Computed values

Boltzmann equation in r²SCAN+U predicts that WMoO4 (tungsten molybdenum oxide) (Cmmm) (remark: without scattering by spins) has a κ_lat anisotropy ratio (max/min) at room temperature from BTE calculations using r2SCAN with a Hubbard U correction of 2.58, a smallest principal value of the lattice thermal conductivity tensor at room temperature from the Boltzmann transport equation with r²SCAN+U of 25.72 W m⁻¹ K⁻¹ and a mean phonon thermal conductivity κph at room temperature calculated using r2SCAN with a Hubbard U correction of 39.9 W m⁻¹ K⁻¹. Boltzmann equation in r²SCAN+U predicts that K3MoO4 (potassium molybdenum oxide) (P-1) (remark: without scattering by spins) has a κ_lat anisotropy ratio (max/min) at room temperature from BTE calculations using r2SCAN with a Hubbard U correction of 1.67, a smallest principal value of the lattice thermal conductivity tensor at room temperature from the Boltzmann transport equation with r²SCAN+U of 1.12 W m⁻¹ K⁻¹ and a mean phonon thermal conductivity κph at room temperature calculated using r2SCAN with a Hubbard U correction of 1.48 W m⁻¹ K⁻¹. Boltzmann equation in r²SCAN+U gives Cu5V2O8 (copper vanadium oxide) (P2_1/c) (remark: without scattering by spins) a κ_lat anisotropy ratio (max/min) at room temperature from BTE calculations using r2SCAN with a Hubbard U correction of 2.30, a smallest principal value of the lattice thermal conductivity tensor at room temperature from the Boltzmann transport equation with r²SCAN+U of 1.12 W m⁻¹ K⁻¹ and a mean phonon thermal conductivity κph at room temperature calculated using r2SCAN with a Hubbard U correction of 1.83 W m⁻¹ K⁻¹. Boltzmann equation in r²SCAN+U predicts that Pb2MoO4 (lead molybdenum oxide) (P2_1/c) (remark: without scattering by spins) has a κ_lat anisotropy ratio (max/min) at room temperature from BTE calculations using r2SCAN with a Hubbard U correction of 5.23, a smallest principal value of the lattice thermal conductivity tensor at room temperature from the Boltzmann transport equation with r²SCAN+U of 1.43 W m⁻¹ K⁻¹ and a mean phonon thermal conductivity κph at room temperature calculated using r2SCAN with a Hubbard U correction of 3.56 W m⁻¹ K⁻¹. Boltzmann equation in r²SCAN+U gives Mg7NiO8 (P4/mmm) (remark: without scattering by spins) a κ_lat anisotropy ratio (max/min) at room temperature from BTE calculations using r2SCAN with a Hubbard U correction of 1.05, a smallest principal value of the lattice thermal conductivity tensor at room temperature from the Boltzmann transport equation with r²SCAN+U of 33.93 W m⁻¹ K⁻¹ and a mean phonon thermal conductivity κph at room temperature calculated using r2SCAN with a Hubbard U correction of 34.98 W m⁻¹ K⁻¹. Boltzmann equation in r²SCAN+U predicts that V2WO6 (P42/mnm) (remark: without scattering by spins) has a κ_lat anisotropy ratio (max/min) at room temperature from BTE calculations using r2SCAN with a Hubbard U correction of 1.41, a smallest principal value of the lattice thermal conductivity tensor at room temperature from the Boltzmann transport equation with r²SCAN+U of 8.16 W m⁻¹ K⁻¹ and an average lattice thermal conductivity at room temperature from the Boltzmann transport equation with r2SCAN+U of 10.41 W m⁻¹ K⁻¹. Boltzmann equation in r²SCAN+U predicts that GaMoO4 (gallium molybdenum oxide) (I4_1md) (remark: without scattering by spins) has a κ_lat anisotropy ratio (max/min) at room temperature from BTE calculations using r2SCAN with a Hubbard U correction of 1.02, a lattice thermal conductivity κl along the lowest-conductivity direction, calculated with r²SCAN+U at room temperature of 12.1 W m⁻¹ K⁻¹ and an average lattice thermal conductivity at room temperature from the Boltzmann transport equation with r2SCAN+U of 12.16 W m⁻¹ K⁻¹. Boltzmann equation in r²SCAN+U gives Sr2CuP2O8 (C2/m) (remark: without scattering by spins) a κ_lat anisotropy ratio (max/min) at room temperature from BTE calculations using r2SCAN with a Hubbard U correction of 1.30, a smallest principal value of the lattice thermal conductivity tensor at room temperature from the Boltzmann transport equation with r²SCAN+U of 2.46 W m⁻¹ K⁻¹ and a mean phonon thermal conductivity κph at room temperature calculated using r2SCAN with a Hubbard U correction of 2.90 W m⁻¹ K⁻¹.